crystal, system, functional, remark, result
free-standing (101) slab of tetragonal (P42/nmc) Hf0.5Zr0.5O2 with 2 cation layers, "indexed using lattice parameters 3.6, 3.6 and 5.2 Å, alternating planes of hafnium and zirconium, uptake of 4 H2O per 45 Å² cell on each face", PBEsol on r2SCAN+rVV10 geometries, not checked against measurements, E_rel w.r.t. monoclinic P21/c bulk and H2O(g) at 0 K -151.1 meV per cation; total energy of the corresponding bulk phase relative to the bulk m-phase (P21/c) 106.6 meV per cation
Pbcn HfO2 (101) slab in vacuum (8 cation layers), "indexing cell 4.9 Å × 5.7 Å × 5.2 Å, H2O uptake of 3 per 41 Å² per side", r2SCAN on r2SCAN+rVV10 geometries, not checked against measurements, E_rel w.r.t. monoclinic P21/c bulk and H2O(g) at 0 K 54.8 meV per cation; total energy of the corresponding bulk phase relative to the bulk m-phase (P21/c) 92.7 meV per cation
"m-ZrO2 (-101) slab in vacuum (P21/c, 8 cation layers)", "double-sided H2O adsorption, 5 per side per 35 Å² cell", LDA on r2SCAN+rVV10 geometries, not checked against measurements, E_rel w.r.t. monoclinic P21/c bulk and H2O(g) at 0 K -418.9 meV per cation